TbPdAs (P63mc); r²SCAN; density: 9.44 g/cm³; energy above competing phases: 11 meV/atom; states at Fermi level: 0.12 per eV per atom
Ag2CrIO6 (R3); HSE06; frequency of the strongest infrared line in HSE06: 461 cm⁻¹; strength of the strongest infrared line in HSE06: 1786 km/mol per formula unit; strength per volume of all the infrared lines in HSE06: 41.87 km/mol per Å³; share of the strongest infrared line in the strength of all, in HSE06: 32 %; highest vibration at Γ, without the longitudinal shift, in HSE06: 687 cm⁻¹